Within DFT-LDA, the neutral I vacancy (next to 2 Ca and 1 Cd) in Ca₂CdI₆ [C2/m] (periodic cell with 27 atoms) is found to have a theoretical max. energy gap near EF of 1.422 eV and a theoretical energy separation between the highest filled and lowest empty states of 0.000 eV.
Within SG4, InVO₄-V is found to have a theoretical max. energy gap near EF of 1.654 eV and a theoretical energy separation between the highest filled and lowest empty states of 1.654 eV.